First-principles data

| compound | symmetry | theory | result |
|---|---|---|---|
| HAsO2 | Pca21 | r2SCAN+D4 | density ρ 3.30 g/cm^3; energy above the lowest-energy combination of other phases 26 meV atom⁻¹ |
| Tl2TeCl6 | Fm-3m | r2SCAN | r2SCAN-calculated ε_inf 4.25 |
| RbInH4 | I41/a | r2SCAN | magnetization M 0.00 μ_B/atom |
| Sn3S4 | R-3m | HSE06 | computed band gap 0.46 eV |